First-principles data

Q: What does r2SCAN give for orthorhombic Si$_{4}$Ta$_{3}$Zr [Pmm2] (external pressure of 6 GPa)?
A: The density of states within about 0.2 eV of the Fermi energy is 0.379 states/eV per atom.

Task: estimate the PBE result for ScGa2Al2N5 [R3m].
Answer: harmonic mean of the directional hole effective masses 0.704 m0